Computed values

We ran HSE06 on the Ti–Sc complex (Ti_{Al}–Sc_{Al}) in wurtzite AlN (charge 0, spin 1/2, about Cs symmetry, nucleus: Al with 4 N at 1.85 to 1.90 Å, 3.19 Å from the atom with the most spin, mean of 2 alike) (remark: the isotropic part lacks core polarization) and found that its isotropic ²⁷Al hyperfine coupling a is 3.17 MHz and its axial ²⁷Al hyperfine coupling b (A∥ = a + 2b) is 0.67 MHz.
When the Cu–Ga complex (Cuᵢ–Ga_{Al}) in sapphire (Al₂O₃) (charge 0, spin 1/2, about C3 symmetry, nucleus: Al with 6 O at 1.87 to 1.95 Å and 1 Cu at 2.28 Å, 4.37 Å from the atom with the most spin) is calculated with DD-PBE0 on HSE06 geometries (remark: this charge is never the stable one; the isotropic part lacks core polarization), the isotropic ²⁷Al hyperfine coupling a is 4.86 MHz and the axial ²⁷Al hyperfine coupling b (A∥ = a + 2b) is 0.73 MHz.